First-principles data

| Compound | Case | Method | Remark | Result |
|---|---|---|---|---|
| amorphous Hf18.18N18.18O45.45Si18.18 | Zr replacing Hf, ⟨…⟩ over sites | HSE06 hybrid DFT | this method missed its lab check in oxides; a learned potential made the glass | vertical charge transition level above the VBM, charge -1 to 0 2.83 eV; vertical trap depth below the conduction band edge for q = -1 → 0 1.60 eV |
| amorphous In39Sn38Ga23 oxide | - | r²SCAN+rVV10 | a learned potential made the glass | average Born effective charge of Ga 3.05 e; average Born effective charge of In 3.33 e; average Born effective charge of O -2.09 e; average Born effective charge of Sn 4.02 e |
| amorphous Si3N4 | Sb on Si's site, mean over sites | HSE06 hybrid DFT | this method failed its lab check in oxides; a learned potential made the glass | (0/+) level relative to the valence band maximum 1.63 eV; (0/+) level's depth below the conduction band minimum 2.58 eV; (-/0) level relative to the valence band maximum 1.57 eV; (-/0) level's depth below the conduction band minimum 2.64 eV; (-/+) level relative to the valence band maximum 1.60 eV; (-/+) level's depth below the conduction band minimum 2.61 eV |
| amorphous SnO2-ZnO (43 mol% ZnO, balance SnO2) | - | r²SCAN+rVV10 | a learned potential made the glass; this method failed its lab check; its conductivities tend to be low | thermal conductivity at 300 K from Allen-Feldman theory 0.831 W/mK; thermal diffusivity α at 300 K 0.320 mm²/s |